| compound | space group | case | theory | remark | result |
|---|---|---|---|---|---|
| HfH3⁺ + SH + 2e⁻ channel in electron ionization of gas-phase HfH3(SH) | - | - | CCSD(T)//ωB97X-D3(BJ) | not checked against measurements | thermodynamic energy threshold E_thr at 0 K 11.65 eV |
| amorphous HfO2 between TaN(001) electrodes | - | mean line of the regular O atoms 3 to 5.5 Å from the metal in the amorphous HfO2 in a stack | PBEsol ΔSCF on r²SCAN geometries | one small model of the interface; the oxide's binding energies are probably too high | O 1s XPS peak position in binding energy (EF = 0, calibrated to one measured peak) 531.48 eV |
| fluorine-on-oxygen substitutional defect in amorphous indium-gallium-zinc oxide (In:Ga:Zn molar ratio of 3:2:1) | - | at an O site originally bonded to Ga at 1.88 Å, Zn at 1.98 Å, In at 2.36 Å, In at 2.58 Å | HSE06 | a learned potential made the glass; not checked against measurements; one site in one model | V_O filling energy per ½F2 (charge 0 vacant, +1 occupied, εF at the CBM, negative if energy is released) -4.87 eV; V_O filling energy per ½F2 (charge +2 vacant, +1 occupied, εF at the CBM, negative if energy is released) -4.87 eV |
| N-doped 180° (010) domain wall (N on the O site) in the polar orthorhombic Pca2_1 phase of Hf0.5Zr0.5O2 | - | with the tetragonal pattern reversed and the polar layers in register, which is locally Pbca, cations ordered in planes that alternate along c, charge -1, defect at (0.25, 0.25, 0.25) of the non-polar parent's cell, 4-fold O site, one defect per 53 Å² of wall | r²SCAN+rVV10 | not checked against measurements; uncorrected for its images' field, which can attract the wall | energy of attraction between the defect and the domain wall (negative if they repel) 0.010 eV; absolute energy difference between the two domains 0.004 eV |
| a-InGaZnO4 containing one V_O (cooling rate = 3 K/ps) | - | 168-atom sample no. 2 | HSE06 + transition-state theory with r²SCAN prefactors | a learned potential made the glass; not checked against measurements; corrected for the glass's own relaxation | log10(D [cm²/s]) (q = +2, T = 100 °C) -20.6; log10(D [cm²/s]) (q = +2, T = 200 °C) -16.1; log10(D [cm²/s]) (q = +2, T = 300 °C) -13.2; log10(D [cm²/s]) (q = +2, T = 400 °C) -11.2 |
| Si2N2O | Cmc2_1, #36 | O_N-V_N complex, charge -1, spin 1/2, about C1 symmetry, nucleus: N with 3 Si at 1.71 to 1.80 Å, 3.77 Å from the atom with the most spin | r²SCAN on HSE06 geometries | - | CQ(¹⁴N) -2.22 MHz; atomic spin population (Voronoi partitioning) 0.054 electrons |
| bare NiAl(110) | - | surface Al atom (bonded to 6 Ni and 4 Al, and to Cl of the adsorbate; 0.1 Å below the adsorbate-free surface's top heavy atom; one of 3 alike) beside reacted WCl6 (split into Cl4W (on Al and Ni) and 2 × Cl (on Al and Ni)), coverage 1.08 per nm² | PBEsol ΔSCF on r²SCAN+rVV10 geometries | its lab check passed, but had no case like this; its calibration, in a metal, may not carry over; other products may be lower | BE(Al 2p3/2) relative to the Fermi edge with single-line experimental calibration 72.90 eV |
| polar orthorhombic (Pca21) Hf0.5Zr0.5O2 with In on 12.5% of the cation sites and Nb on 12.5% of the cation sites | - | stress-free, one quasi-random Hf12Zr12In4Nb4O64 cell, uniform polarization reversal with oxygen crossing the cation planes, through Pbcm | HSE06 on r²SCAN+rVV10 geometries | - | theoretical energy gap (at the transition state) 4.6 eV |
| the gas-phase ion-pair formation e⁻ + SiMe(OMe)3 → SiMe(OMe)2⁺ + OCH3⁻ + e⁻ | - | - | ωB97M-V//ωB97X-D3(BJ) | not checked against measurements | thermodynamic energy threshold E_thr at 0 K 9.62 eV |
| the reaction Ru(tmm)(CO)* → Ru(tmm)* + CO* on Ru(10-15) | - | tmm: trimethylenemethane | rev-vdW-DF2 | this method puts whole depositions too far uphill | reaction energy for separately adsorbed reactants and products 0.01 eV |
| La3V2N6 | I4/mmm, #139 | r2SCAN structure | PBEsol + Boltzmann transport with a constant mean free path | not checked against measurements | transverse Lorentz-force magnetoresistance Δρ/ρ (mean over three axes, B × MFP = 100 T nm) 1.5 %; transverse Lorentz-force magnetoresistance Δρ/ρ (mean over three axes, B × MFP = 1000 T nm) 39 %; longitudinal orbital MR (three-axis average, field × mean free path = 100 T nm) 0.63 %; longitudinal orbital MR (three-axis average, field × mean free path = 1000 T nm) 9.0 % |
| gas-phase dissociative electron attachment e⁻ + HfF(NMe2) → HfF⁻ + NMe2 | - | - | PBE0-D3(BJ)//ωB97X-D3(BJ) | not checked against measurements | thermodynamic energy threshold E_thr at 0 K 3.60 eV |
| InN | P6_3mc, #186 | 90° Shockley partial dislocation on the basal plane, Burgers vector 1/3⟨1-100⟩, line along ⟨11-20⟩, glide plane (0001), core structure: glide set, with the double-period reconstruction, dipole array with cores 17 Å apart | HSE06 on r²SCAN geometries | the same calculation in r2SCAN missed its lab check; the cell has little or no gap, so it may not be converged; depends a little on where the elastic correction puts the line; the structures' cores lie at unlike spacings | mean dislocation core energy difference from the lowest r2SCAN structure, averaged over In and N cores 0.082 eV/Å |
| gaseous SeEtCl | - | name: chloro(ethyl)selenium | ωB97M-V without VV10//ωB97X-D3(BJ) | not checked against measurements | average static electronic dipole polarizability 10.3 Å3 |
| hydroxylated m-HfO2 (-111) surface, terminal OH density 2.3 nm⁻² and bridging OH density 2.3 nm⁻², following replacement of 0.8 OH nm⁻² by Cl | - | 1.31 nm² cell | RPBE//r²SCAN+rVV10 | - | E_vac(modified) − E_vac(unmodified), each relative to the potential deep in the slab -0.19 eV |
| the aqueous oxidation of the Si-H bond of SiHF2-H by HO2⁻ | - | 3 further explicit waters, etchant at 1 mol/L, multistep oxidation | r²SCAN-D4/SMD//B3LYP-D4 | this method missed its lab check | free energy of the adduct INT4 relative to the isolated reactants at 25 °C -50.5 kJ/mol; Gibbs energy of the fifth transition state relative to the separated reactants (H-O forms, Si-H breaks, O-O breaks and H transfer, 25 °C) -29.7 kJ/mol; ΔG(separated reactants → product complex) at 25 °C -500.7 kJ/mol |
| Sc2C3 | I-43d | - | r²SCAN+rVV10//rev-vdW-DF2 | not checked against measurements; has imaginary modes; counts from a magnetic state of an element, which rev-vdW-DF2 finds nonmagnetic | enthalpy of formation at 298 K (harmonic approximation) -0.455 eV atom⁻¹ |
| phosphosilicate glass with one P to eight Si (modelled as Si32P4O74) | - | one triplet O2 molecule, at one cell's bottleneck, in a ring of 9 Si, 1 P and 10 O atoms, centred 2.06 Å from the nearest atom of the undisturbed glass, closest contact O to O 2.51 Å, at the transition state | r²SCAN+rVV10 | the glass is a bond-switching model; the search can miss sites where the gas takes an electron or reacts | sum of the net Bader charges of the molecule's atoms -0.04 e; spin moment on the molecule normalized to the free-molecule value 0.98; intramolecular bond length 1.224 Å; maximum displacement magnitude among the glass matrix atoms 0.48 Å; distortion energy of the glass matrix 0.29 eV |
| polar orthorhombic HfO2 (space group 29) with cation-site Ba at 3.12% and compensating O vacancies on 1.56% of the O sublattice | - | (001) film at -2% biaxial strain, one quasi-random Hf31BaO63 cell, lowest unconstrained path found for polarization reversal in 32 formula units | PBEsol | not checked against measurements; the path passes a structure below both polar states | energy barrier for polarization reversal 29.2 meV per formula unit |
| the aqueous equilibrium [Co(C2H4NO2)(H2O)4]⁺ ⇌ [Co(C2H4NO2)(OH)(H2O)3] + H⁺ | - | ligand, in any protonation state: glycinate | ωB97M-V/C-PCM//B3LYP-D4 with no outer waters and a literature proton hydration energy | the same calculation in ωB97M-V/SMD missed its lab check | ionisation constant pKa at 25 °C 10.5 |
| nitrogen incorporated in place of oxygen in an amorphous In-Zn-O network (In-to-Zn ratio of 2 to 1) | - | at an O site originally bonded to Zn at 1.98 Å, In at 2.12 Å, In at 2.12 Å, In at 2.59 Å | r²SCAN | a learned potential made the glass; not checked against measurements, and a related check on crystals missed; a single hole may be bound too weakly; one site in one model; in a larger cell the conduction band may take its electrons | transition level ε(1-/0) measured down from the CBM 0.18 eV; transition level ε(1-/0) measured from the VBM 0.71 eV |
| acidic hydrolysis of SiCl2(OH)-Cl with H3O⁺ in aqueous solution (Si–Cl bond scission) | - | 3 further explicit waters, etchant at 1 mol/L, associative path | PBE0-D3(BJ)/SMD//B3LYP-D4 | this method missed its lab check; probably too high, as the hydronium must stay beside the bond | ΔG‡ at 25 °C (maximum rise in G from the reactants or any prior minimum) 72.2 kJ/mol; base-10 logarithm of the per-bond Eyring rate in s⁻¹ at 25 °C and an etchant concentration of 1 mol L⁻¹ 0.1 |
| HfN | Fm-3m, #225 | vacancy-assisted Na migration, on Hf's site, paired with a vacancy of Hf, rich limits set by the pure elements or spontaneous vacancies, ignoring other compounds | RPBE on r²SCAN geometries | the same calculation in r2SCAN missed its lab check; diffusion in real samples may be far faster | activation energy of diffusion with equilibrium vacancies, Hf-rich 4.66 eV; activation energy of diffusion with equilibrium vacancies, N-rich 3.90 eV |
| perovskite cell of 8 BaZrO3 units with 2 of its barium atoms replaced by calcium | - | one quasi-random cell, stress-free, space group Pmm2 | DD-PBE0 on r²SCAN+rVV10 geometries | not checked against measurements | theoretical energy gap 5.3 eV |
| chromium–cobalt neutral-atom pair in isolation | - | lowest electronic state found, relative to the separate atoms | scalar-relativistic ωB97M-V | not checked against measurements | interatomic potential energy U(r) at r = 1.1 Å 32.92 eV; interatomic potential energy U(r) at r = 1.2 Å 18.75 eV; interatomic potential energy U(r) at r = 1.3 Å 10.96 eV; interatomic potential energy U(r) at r = 1.4 Å 6.814 eV; interatomic potential energy U(r) at r = 1.5 Å 4.332 eV; interatomic potential energy U(r) at r = 1.6 Å 2.937 eV |
| LaPdGa6 | P4/mmm, #123 | r2SCAN structure | HSE06 + Boltzmann transport with a constant mean free path | not checked against measurements | transverse Lorentz-force magnetoresistance Δρ/ρ (mean over three axes, B × MFP = 100 T nm) 4.2 %; transverse Lorentz-force magnetoresistance Δρ/ρ (mean over three axes, B × MFP = 1000 T nm) 87 %; longitudinal orbital MR (three-axis average, field × mean free path = 100 T nm) 2.0 %; longitudinal orbital MR (three-axis average, field × mean free path = 1000 T nm) 24 % |
| gaseous Rh(NH2)2 | - | name: diamidorhodium | ωB97M-V//ωB97X-D3(BJ) | a ground state's spin is unsure | ΔE_relax (anion, neutral geometry → anion geometry) -0.04 eV |
| xenon–osmium neutral-atom pair in isolation | - | lowest electronic state found, relative to the separate atoms | scalar-relativistic PBE0 | not checked against measurements; lacks spin-orbit coupling, which matters here | interatomic potential energy U(r) at r = 1.2 Å 140.1 eV; interatomic potential energy U(r) at r = 1.3 Å 92.07 eV; interatomic potential energy U(r) at r = 1.4 Å 60.42 eV; interatomic potential energy U(r) at r = 1.5 Å 39.86 eV; interatomic potential energy U(r) at r = 1.6 Å 26.40 eV; interatomic potential energy U(r) at r = 1.8 Å 11.42 eV |
| isolated slab of 5 cation layers cleaved from bulk rutile TiO2 (P42/mnm) along the (101) plane | - | bare | r²SCAN+rVV10 | not checked against measurements; the k-mesh can miss a band edge | IP (average of both sides) 6.91 eV; electron affinity χ (two-surface average) 4.54 eV; theoretical energy gap (counting any surface states) 2.4 eV |
| aqueous reaction of [B(OH)F2-F]⁻ with H2O, aided by HF, that breaks the B–F bond | - | 3 further explicit waters, etchant at 1 mol/L, dissociative path | ωB97M-V/SMD//B3LYP-D4 | this method missed its lab check; rough, as its top isn't a saddle | gas-phase electronic contribution to the activation free energy at 25 °C -60.8 kJ/mol; continuum solvation term of the activation Gibbs energy ΔG‡ at 25 °C 94.3 kJ/mol; contribution of the zero-point energy change to the free energy of activation at 25 °C 3.2 kJ/mol; thermal enthalpy term ΔH‡_therm of the Gibbs energy of activation at 25 °C 2.3 kJ/mol; entropic barrier −TΔS‡ at 25 °C 45.0 kJ/mol |
| gallium-doped wurtzite Al0.67Sc0.33N (8.33% of cation sites) | - | (0001) film at -3% biaxial strain, one quasi-random Al28Sc16Ga4N48 cell | r²SCAN+rVV10 | this method missed its lab check | ion-clamped dielectric constant perpendicular to c 5.04; optical dielectric constant along the c-axis 5.24 |
| one HF molecule on free-standing monolayer h-BN with a four-atom hole (one N and its three neighbours) whose 6 rim atoms are replaced by O | - | - | transition-state theory on HSE06-D3(BJ) on r²SCAN+rVV10 geometries | not checked against measurements; rough, by a factor of ten or more; no tunnelling | log10 k (through-sheet barrier-crossing rate k in s⁻¹ per opening, from gas at 1 bar, 25 °C) 1.1; log10 k (through-sheet barrier-crossing rate k in s⁻¹ per opening, from gas at 1 bar, 400 °C) 3.5 |